Computed values

Calculations on a (110) film of aluminium selenide (thickness ~7 Å, S replacing the outermost Se atoms) with HSE06 hybrid DFT yield an electron affinity (EA) of 3.67 eV.
With HSE06 hybrid DFT, we obtain for a (111) film of DyAl3 (thickness ~7 Å, La replacing the outermost Dy atoms) (remark: doubtful) a magnetic moment per atom of 0.42 μB/atom.
Calculations on Ag2GaBS4 (I-4) with HSE06 hybrid DFT yield a theoretical minimum direct band gap of 2.931 eV.
Calculations on the (001) surface of Bi5Se8 (F-43m) (11.9 Å film) with HISS yield a work function of 5.54 eV.